DFT results

rev-vdW-DF2 run on InBNAs (space group P3m1) finished: E_form = 0.39 eV/atom
PBE run on Co₃Au₃Sn₂ (space group Pmm2, orthorhombic) (remark: doubtful: it includes the strain energy of another functional's geometry) finished: E_form = 0.21 eV/atom
r²SCAN+rVV10 run on HfMoSi (space group F4̄3m, cubic) (remark: doubtful: it includes the strain energy of another functional's geometry) finished: E_form = 0.42 eV/atom
LDA run on ordered BaZr₀.₅Ti₀.₅O₃ (space group P4mm, tetragonal) (remark: doubtful: it includes the strain energy of another functional's geometry) finished: E_form = -3.54 eV/atom
PBE+U run on Rb₂Mn₂Sb₂O₇ (space group Imm2, orthorhombic) finished: E_form = -1.79 eV/atom
SCAN run on ordered SnPtS₃.₅Se₀.₅ (space group P3m1, trigonal) (remark: doubtful: it includes the strain energy of another functional's geometry) finished: E_form = -0.47 eV/atom
LDA run on LaBiAl₂O₆ (space group P4₂/mcm, tetragonal) (remark: doubtful: it includes the strain energy of another functional's geometry) finished: E_form = -2.96 eV/atom
PET-MAD-S 1.6 (machine-learned potential) run on Ge₂Ga₂Se₅ (space group P3̄m1, trigonal) (remark: doubtful: it includes the strain energy of another functional's geometry) finished: E_form = -0.36 eV/atom